- Co2P2Y in P4/nmm: r²SCAN 4d orbital population per Y atom (occupied states) 2.3, 3d orbital population per Co atom (occupied states) 8.0, cobalt 3d band centre (filled states only, Fermi level at zero) -2.06 eV, 3p orbital population per P atom (occupied states) 3.7, phosphorus 3p band centre (filled states only, Fermi level at zero) -4.79 eV
- CsGdPo3Zn in Cmcm: r2SCAN+rVV10 absolute value of the spin moment μS at the Gd site (SOC included) 7.00 μ_B